| formula | symmetry | method | E_f [eV/atom] |
|---|---|---|---|
| InGa2P3 | I-4m2, #119 | DFT (PBEsol) | -0.32 |
| WRuN | R3m, #160 | DFT (PBEsol) | 0.00 |